We ran r²SCAN+D3(BJ) on a nanosheet of ThSe<sub>2</sub>Cl<sub>2</sub> in C2/m (1-layer-thick film) and found that its cleaving energy is 0.2 J m⁻². When the (010) face of ScInGa<sub>2</sub>N<sub>4</sub> in C2/m (thickness t = 6.3 Å) is calculated with HSE06, the ionization potential (IP) is 4.9 eV. When the point defect Se<sub>As</sub> (site 1 of 2) in InAl<sub>7</sub>P<sub>6</sub>As<sub>2</sub> in Cm (1-in-4 replacement) is calculated with r²SCAN, the a-axis length is 25.75 Å, the length of lattice vector b is 3.937 Å, the unit-cell parameter c is 6.845 Å, the doped-site bond distance d<sub>avg</sub>, averaged over the 4 nearest neighbours is 2.532 Å and the relative change in volume per atom is -0.286 %. When 1T-PtTe<sub>2</sub> is calculated with MS-PBEl, the density of states N(E) averaged over approximately E<sub>F</sub> ± 0.4 eV is 0.396 states/eV per atom. We ran r²SCAN on Lu<sub>2</sub>TlF<sub>7</sub> in Cmmm and found that its atomic volume is 16 Å^3/atom. When the (001) face of Hf<sub>2</sub>TiN<sub>2</sub> in C2/m (thickness t = 11.3 Å) is calculated with r²SCAN, the nearest-neighbor distance averaged over all atoms is 2.059 Å, the film thickness (nucleus to nucleus) is 9.967 Å and the shortest interatomic contact is 1.888 Å. When the (11-20) face of CaAu<sub>2</sub>AgAl<sub>2</sub> in P-3m1 (thickness t = 8.9 Å) is calculated with SevenNet-0 (machine-learned potential), the E<sub>surf</sub> is 0.8 J m⁻². When the (100) face of Zr<sub>6</sub>PdIn in I4/mmm (thickness t = 11.0 Å) is calculated with WC (remark: doubtful: it includes the strain energy of another functional's geometry), the E<sub>surf</sub> is 1.8 J m⁻². When Zr<sub>4</sub>PdAg in P4/mmm is calculated with GGA-PBEsol, the atomic volume is 20 Å^3/atom. We ran HSE06 on the point defect Ni<sub>Fe</sub> (16-fold site) in HfFe<sub>5</sub> in F-43m (1-in-20 replacement) (remark: doubtful: it includes the strain energy of another functional's geometry) and found that its ΔE<sub>sub</sub> is 0.7 eV. When the point defect Cd<sub>Sb</sub> in SnSbAs<sub>2</sub> in R3m (1-in-7 replacement) is calculated with GAM (remark: doubtful: the average over energy may be far from the value at the Fermi level itself, and can even change the other way), the density of states N(E) averaged over approximately E<sub>F</sub> ± 0.4 eV is 0.394 states/eV per atom. When a neutral Al vacancy in Sc9HfAl2 in P4/mmm (24-atom cell) is calculated with r²SCAN, the density of states N(E) averaged over approximately E<sub>F</sub> ± 0.4 eV is 1.427 states/eV per atom.